We ran harmonic transition-state theory on rev-vdW-DF2 on CH3C(CH)CH2* → CH3C(CH)CH* + H* on Al/Rh-terminated RhAl(110) (remark: this method missed its lab check on barriers) and found that its log10 of the forward rate constant in s⁻¹ (200 °C) is 8.3, its log10 of the forward rate constant in s⁻¹ (300 °C) is 9.2, its log10 of the forward rate constant in s⁻¹ (400 °C) is 9.8 and its log10 of the backward rate constant in s⁻¹ (300 °C, per site at unit coverages) is 8.9.
We ran harmonic transition-state theory on RPBE//rev-vdW-DF2 on the reaction MoH2Cp2* + O* → MoH2(cyclo[CCHCHCHCH])(Cp)* + OH* on Mo(321) (remark: a much lower path may exist) and found that its log10 of the forward rate constant in s⁻¹ (200 °C, per site at unit coverages) is -5.2, its log10 of the forward rate constant in s⁻¹ (300 °C, per site at unit coverages) is -2.0, its log10 of the forward rate constant in s⁻¹ (400 °C, per site at unit coverages) is 0.2 and its log10 of the backward rate constant in s⁻¹ (300 °C, per site at unit coverages) is -4.0.
We ran harmonic transition-state theory on r²SCAN+rVV10//rev-vdW-DF2 on CH3C(O)CCHC(CCH)CH(C)CH2* → CH2CH(C)C(CCH)CHC* + CH3CO* on Ru(10-15) (remark: the same calculation in rev-vdW-DF2 missed its lab check on barriers) and found that its log10 of the forward rate constant in s⁻¹ (200 °C) is 6.3, its log10 of the forward rate constant in s⁻¹ (300 °C) is 7.5, its log10 of the forward rate constant in s⁻¹ (400 °C) is 8.3 and its log10 of the backward rate constant in s⁻¹ (300 °C, per site at unit coverages) is 7.0.
We ran harmonic transition-state theory on RPBE//rev-vdW-DF2 on N2H4* + F* → NH2NH* + HF* on the N-terminated ε-TaN(10-11) surface (remark: a reactant or product has no intact minimum) and found that its log10 of the forward rate constant in s⁻¹ (200 °C, per site at unit coverages) is -2.5, its log10 of the forward rate constant in s⁻¹ (300 °C, per site at unit coverages) is 0.5 and its log10 of the forward rate constant in s⁻¹ (400 °C, per site at unit coverages) is 2.6.
We ran harmonic transition-state theory on rev-vdW-DF2 on the reaction cyclo[C(CH2CH3)CH2CH2CH2CH2]* → cyclo[C(CH2CH3)CH2CH2CH2CH]* + H* on Al-terminated RuAl(100) (remark: this method missed its lab check on barriers) and found that its log10 of the forward rate constant in s⁻¹ (200 °C) is 2.9, its log10 of the forward rate constant in s⁻¹ (300 °C) is 4.8, its log10 of the forward rate constant in s⁻¹ (400 °C) is 6.1 and its log10 of the backward rate constant in s⁻¹ (300 °C, per site at unit coverages) is 5.4.
When dissociation of adsorbed SiFCH3 into SiCH3* and F* on Si-terminated t-WSi2(112) (tetragonal) is calculated with harmonic transition-state theory on r²SCAN+rVV10//rev-vdW-DF2 (remark: the same calculation in rev-vdW-DF2 missed its lab check on barriers; the surface itself rearranges), the log10 of the forward rate constant in s⁻¹ (200 °C) is 4.1, the log10 of the forward rate constant in s⁻¹ (300 °C) is 5.6 and the log10 of the forward rate constant in s⁻¹ (400 °C) is 6.6.
We ran harmonic transition-state theory on rev-vdW-DF2 on the decomposition of surface-bound CH3O to surface-bound HCHO and hydrogen adatom on Ir(211) (remark: this method missed its lab check on barriers) and found that its log10 of the forward rate constant in s⁻¹ (200 °C) is 9.5, its log10 of the forward rate constant in s⁻¹ (300 °C) is 10.0, its log10 of the forward rate constant in s⁻¹ (400 °C) is 10.4 and its log10 of the backward rate constant in s⁻¹ (300 °C, per site at unit coverages) is 4.8.
When CCHCHCHCCHCHC* → CHCHCHC* + CCHCHC* on Rh(111) is calculated with harmonic transition-state theory on optB88-vdW//rev-vdW-DF2 (remark: the same calculation in rev-vdW-DF2 missed its lab check on barriers), the log10 of the forward rate constant in s⁻¹ (200 °C) is -0.1, the log10 of the forward rate constant in s⁻¹ (300 °C) is 2.3, the log10 of the forward rate constant in s⁻¹ (400 °C) is 4.1 and the log10 of the backward rate constant in s⁻¹ (300 °C, per site at unit coverages) is 4.2.
When SiH3OC(CH3)(CHC(CH3)(O))(a) → acac(a) + SiH3(a) on NiSi (111) with Ni/Si termination (acac: acetylacetonate) is calculated with harmonic transition-state theory on optB88-vdW//rev-vdW-DF2 (remark: the same calculation in rev-vdW-DF2 missed its lab check on barriers; a lower, chelated state may have been missed), the log10 of the forward rate constant in s⁻¹ (200 °C) is 7.9, the log10 of the forward rate constant in s⁻¹ (300 °C) is 8.6 and the log10 of the forward rate constant in s⁻¹ (400 °C) is 9.1.
When the reaction Pt(acac)* → Pt* + acac* on Pt(111) (acac: acetylacetonate) is calculated with harmonic transition-state theory on optB88-vdW//rev-vdW-DF2 (remark: the same calculation in rev-vdW-DF2 missed its lab check on barriers), the log10 of the forward rate constant in s⁻¹ (200 °C) is 3.9, the log10 of the forward rate constant in s⁻¹ (300 °C) is 5.5, the log10 of the forward rate constant in s⁻¹ (400 °C) is 6.5 and the log10 of the backward rate constant in s⁻¹ (300 °C, per site at unit coverages) is 12.6.
We ran harmonic transition-state theory on optB88-vdW//rev-vdW-DF2 on Mo(C6H6)2* → Mo(C6H6)* + C6H6* on Si-terminated tetragonal MoSi2(112) (remark: the same calculation in rev-vdW-DF2 missed its lab check on barriers; the path may rise further; only an estimate, as no saddle converged) and found that its log10 of the forward rate constant in s⁻¹ (200 °C) is -7.8, its log10 of the forward rate constant in s⁻¹ (300 °C) is -4.2, its log10 of the forward rate constant in s⁻¹ (400 °C) is -1.6, its log10 of the backward rate constant in s⁻¹ (300 °C, per site at unit coverages) is -30.1 and its log10 of the reaction probability per collision from the gas (300 °C) is -11.6.
We ran harmonic transition-state theory on r²SCAN+rVV10//rev-vdW-DF2 on the reaction Sc(MeCp)* + H* → Sc* + MeCpH* on Al/Sc-terminated Al3Sc(111) (MeCpH: 1-methylcyclopentadiene) (remark: the same calculation in rev-vdW-DF2 missed its lab check on barriers; only an estimate, as no saddle converged) and found that its log10 of the forward rate constant in s⁻¹ (200 °C, per site at unit coverages) is -20.4, its log10 of the forward rate constant in s⁻¹ (300 °C, per site at unit coverages) is -14.8, its log10 of the forward rate constant in s⁻¹ (400 °C, per site at unit coverages) is -10.9 and its log10 of the backward rate constant in s⁻¹ (300 °C, per site at unit coverages) is 7.0.